[r2SCAN] O_i in a-In-Zn-O (In:Zn = 1:1), at a site where it rests at charge 0 as a peroxide ion, with O bonded to Zn at 1.94 Å, In at 2.22 Å, Zn at 2.38 Å, and O bonded to Zn at 1.95 Å, In at 2.28 Å, Zn at 2.47 Å, Fermi level at the conduction band minimum, against ½O2 (remark: a learned potential made the glass; not checked against measurements, and a related check on crystals missed; one site in one model): defect formation energy, q = 0 = 0.86 eV, defect formation energy, q = -2 = 0.08 eV